Task: estimate the LAK on r2SCAN geometries result for a Ga atom (bonded to 5 O; to 6 O without the defect; 2.77 Å from the defect) at interstitial H (charge +1; as a hydroxyl; nearest metals Ga at 2.4 Å, Ga at 2.8 Å, Ga at 2.8 Å, Zn at 2.8 Å and Ga at 2.9 Å) in a-InGaZnO (In:Ga:Zn = 1:2:1) (remark: such values missed their lab check; a learned potential made the glass; includes a lasting rearrangement of the glass).
Answer: quadrupole coupling C_Q of ⁷¹Ga 15.7 MHz